Computed values

| formula | symmetry | system | functional | remark | result |
|---|---|---|---|---|---|
| Ag | Fm-3m | Ni on Ag's site at the 1/2⟨110⟩ edge dislocation, Burgers vector 1/2⟨110⟩, line along ⟨112⟩, glide plane (111), one defect per 9.9 Å of line | DFT-PBEsol | - | distance from Ni to its nearest atom (in the bulk) 2.80 Å; Löwdin charge of Ni (in the bulk) 0.06 e |
| single interstitial Ni atom in a-MgAl$_{2}$O$_{4}$ | - | defect charge +3, energetically preferred site of each cell, arithmetic mean over cells | DFT-r2SCAN | this method missed its lab check; a learned potential made the glass; charge or spin leaves the guest in some cells | distance from Ni to its nearest atom 1.89 Å |
| interstitial Ni in amorphous SiBCN containing 8% H | - | defect charge -1, energetically preferred site of each cell, arithmetic mean over cells | DFT-r2SCAN | this method missed its lab check; the glass is a bond-switching model; the guest binds to a flaw of the glass in some cells | distance from Ni to its nearest atom 1.91 Å |
| single interstitial Ni atom in a-LaAlO$_{3}$ | - | defect charge +3, energetically preferred site of each cell, arithmetic mean over cells | DFT-r2SCAN | this method missed its lab check; a learned potential made the glass | distance from Ni to its nearest atom 1.80 Å |